Computed values

At the r2SCAN+rVV10 level, non-polar orthorhombic (Pbcn) HfO2 with Sc on 6.25% of the cation sites and compensating vacancies on 1.56% of the O sites (clamped to the polar phase's (001) plane at 0% biaxial strain, in its own lowest orientation, one quasi-random Hf30Sc2O63 cell) shows a unit-cell volume per cation site of 36.54 Å³ and an average in-plane normal stress, (σ$_{1}$ + σ$_{2}$)/2, tension positive of 4.1 GPa.
According to LDA, polar orthorhombic (Pca21) Hf$_{0.75}$Zr$_{0.25}$O$_{2}$ with Ga on 12.5% of the cation sites and compensating vacancies on 3.12% of the O sites (0 GPa, Hf$_{21}$Zr$_{7}$Ga$_{4}$O$_{62}$ quasirandom supercell, single configuration, single domain, 1-axis on the long axis, 3-axis on the polarization vector as defined from cubic fluorite) (remark: not checked against measurements) has a d$_{33}$ of -2.4 pm/V, a d$_{31}$ of -1.2 pm/V, a d$_{32}$ of -3.0 pm/V, a d$_{15}$ of -1.2 pm/V, a d$_{24}$ of 10.6 pm/V and an effective d33,f of a film clamped by its substrate, along c of -3.75 pm/V.